compound, symmetry, case, method, remark, result
SnGeN2, "Ima2, No. 46", -2.25% biaxial strain in the (001) plane, PET-OMAD-S (machine-learned potential), -, energy difference ΔE with respect to the unstrained lattice 10.78 meV/atom; mean in-plane stress (negative in compression) -5.740 GPa
BaLiAs, "P-6m2, No. 187", +1.2% biaxial strain in the (0001) plane, RPBE, -, energy difference ΔE with respect to the unstrained lattice 2.671 meV/atom; mean in-plane stress (negative in compression) 0.967 GPa
SrCeO3 (strontium cerium oxide), "P3m1, No. 156", "-4.5% biaxial strain in the (0001) plane, other dimensions held", SevenNet-0 (machine-learned potential), -, energy difference ΔE with respect to the unstrained lattice 61.85 meV/atom; mean in-plane stress (negative in compression) -15.56 GPa
FeB, Pnma, -4.5% uniaxial strain along [100], CHGNet 0.3.0 (machine-learned potential), -, energy difference ΔE with respect to the unstrained lattice 6.260 meV/atom; uniaxial stress (tension positive) -5.625 GPa
alpha-lead monoxide, "P4/nmm, No. 129", -1.5% biaxial strain in the (001) plane, LDA, -, energy difference ΔE with respect to the unstrained lattice 3.707 meV/atom; mean in-plane stress (negative in compression) -2.063 GPa
FePt (iron platinum), "Imm2, No. 44", +3.6% shear strain between [100] and [010], MACE-MPA-0 (machine-learned potential), -, energy difference ΔE with respect to the unstrained lattice 7.149 meV/atom; shear stress 4.507 GPa
alpha-LiAlO2, R-3m, -0.5% uniaxial strain along [0001], PET-OMat-S+D3(BJ) (machine-learned potential), -, energy difference ΔE with respect to the unstrained lattice 0.183 meV/atom; uniaxial stress (tension positive) -1.432 GPa
FeLi2Te2, "P-4m2, No. 115", -0.5% biaxial strain in the (001) plane, SevenNet-l3i5 (machine-learned potential), not the ground state, energy difference ΔE with respect to the unstrained lattice 0.142 meV/atom; mean in-plane stress (negative in compression) -0.178 GPa
BaTiO3 (barium titanium oxide), "Amm2, No. 38", "+2% biaxial strain in the (010) plane, other dimensions held", GGA-PBEsol, -, energy difference ΔE with respect to the unstrained lattice 9.759 meV/atom; mean in-plane stress (negative in compression) 6.078 GPa
AgCaAs, "P63/mmc, No. 194", "+3% uniaxial strain along [11-20], other dimensions held", r²SCAN, -, energy difference ΔE with respect to the unstrained lattice 7.790 meV/atom; uniaxial stress (tension positive) 3.696 GPa
SnPb2SeTe2, "Imm2, No. 44", +1.6% biaxial strain in the (010) plane, GGA-PBEsol, -, energy difference ΔE with respect to the unstrained lattice 5.633 meV/atom; mean in-plane stress (negative in compression) 1.729 GPa
Ge2Sb2Te5, Cm, "+3.6% biaxial strain in the (100) plane, other dimensions held", GGA-PBEsol, -, energy difference ΔE with respect to the unstrained lattice 22.27 meV/atom; mean in-plane stress (negative in compression) 3.022 GPa
AlTaO4 (aluminium tantalate), "I-4m2, No. 119", -3% biaxial strain in the (001) plane, r²SCAN, -, energy difference ΔE with respect to the unstrained lattice 26.38 meV/atom; mean in-plane stress (negative in compression) -12.06 GPa
Fe7Cr5Y, "Imm2, No. 44", -2% biaxial strain in the (001) plane, PET-OMat-S (machine-learned potential), -, energy difference ΔE with respect to the unstrained lattice 8.564 meV/atom; mean in-plane stress (negative in compression) -5.670 GPa
Ti5TlS8, "C2/m, No. 12", +2.4% biaxial strain in the (001) plane, PET-OMAD-S (machine-learned potential), -, energy difference ΔE with respect to the unstrained lattice 7.049 meV/atom; mean in-plane stress (negative in compression) 2.558 GPa
MoWS3Te, "P3m1, No. 156", -1.5% biaxial strain in the (0001) plane, MACE-MPA-0+D3(BJ) (machine-learned potential), -, energy difference ΔE with respect to the unstrained lattice 7.342 meV/atom; mean in-plane stress (negative in compression) -4.219 GPa
sinoite (disilicon dinitride oxide), -, +1.5% biaxial strain in the (010) plane, GGA-PBE, doubtful, energy difference ΔE with respect to the unstrained lattice 5.670 meV/atom
defect chalcopyrite cadmium aluminum sulfide, "I-4, No. 82", +1% biaxial strain in the (110) plane, rev-vdW-DF2, -, energy difference ΔE with respect to the unstrained lattice 1.177 meV/atom; mean in-plane stress (negative in compression) 0.837 GPa
AlNbO4 (aluminium niobate), "Pbcn, No. 60", "+2.4% biaxial strain in the (001) plane, other dimensions held", SevenNet-0 (machine-learned potential), -, energy difference ΔE with respect to the unstrained lattice 17.93 meV/atom; mean in-plane stress (negative in compression) 10.90 GPa
fluorite-type CoSi2, Fm-3m, "+1.6% biaxial strain in the (001) plane, other dimensions held", PET-MAD-S 1.6 (machine-learned potential), -, energy difference ΔE with respect to the unstrained lattice 6.463 meV/atom; mean in-plane stress (negative in compression) 5.131 GPa
ZrHfGe2O8, "P422, No. 89", "+2.4% biaxial strain in the (001) plane, other dimensions held", GGA-PBEsol, doubtful, energy difference ΔE with respect to the unstrained lattice 17.99 meV/atom
GeSi2, "Imm2, No. 44", +0.8% biaxial strain in the (001) plane, GGA-PBEsol, -, energy difference ΔE with respect to the unstrained lattice 1.241 meV/atom; mean in-plane stress (negative in compression) 1.224 GPa
spinel Rh2CuSe4, -, +1.6% biaxial strain in the (001) plane, MACE-MPA-0 (machine-learned potential), -, energy difference ΔE with respect to the unstrained lattice 3.902 meV/atom; mean in-plane stress (negative in compression) 1.892 GPa
V3Al3N8, "R-3m, No. 166", -4.5% biaxial strain in the (0001) plane, GGA-PBE, -, energy difference ΔE with respect to the unstrained lattice 55.38 meV/atom; mean in-plane stress (negative in compression) -20.45 GPa
YGa2, P6/mmm, -1.5% uniaxial strain along [0001], MACE-MPA-0 (machine-learned potential), -, energy difference ΔE with respect to the unstrained lattice 0.801 meV/atom; uniaxial stress (tension positive) -0.773 GPa
NbScH2, "Pmmm, No. 47", +1.6% uniaxial strain along [100], MACE-MPA-0 (machine-learned potential), -, energy difference ΔE with respect to the unstrained lattice 1.060 meV/atom; uniaxial stress (tension positive) 1.799 GPa
rock-salt TaC, Fm-3m, +0.75% uniaxial strain along [111], LAK, doubtful: it includes the strain energy of another functional's geometry, energy difference ΔE with respect to the unstrained lattice -1.697 meV/atom
GaInPAs, "Cm, No. 8", +1.5% uniaxial strain along [010], GGA-PBEsol, -, energy difference ΔE with respect to the unstrained lattice 1.525 meV/atom; uniaxial stress (tension positive) 1.397 GPa
Fe6Co6PtNi, P4mm, "+3% uniaxial strain along [100], other dimensions held", MACE-MPA-0 (machine-learned potential), -, energy difference ΔE with respect to the unstrained lattice 8.197 meV/atom; uniaxial stress (tension positive) 7.088 GPa
ZnCdO2, "P-4m2, No. 115", +0.75% uniaxial strain along [100], LDA, -, energy difference ΔE with respect to the unstrained lattice 0.176 meV/atom; uniaxial stress (tension positive) 0.592 GPa
Sn4PbS5, "I4/mmm, No. 139", "+1.5% biaxial strain in the (001) plane, other dimensions held", PET-OMAD-S (machine-learned potential), -, energy difference ΔE with respect to the unstrained lattice 5.121 meV/atom; mean in-plane stress (negative in compression) 2.143 GPa
w-boron nitride, "P63mc, No. 186", +1% uniaxial strain along [0001], GGA-PBEsol, -, energy difference ΔE with respect to the unstrained lattice 1.834 meV/atom; uniaxial stress (tension positive) 10.06 GPa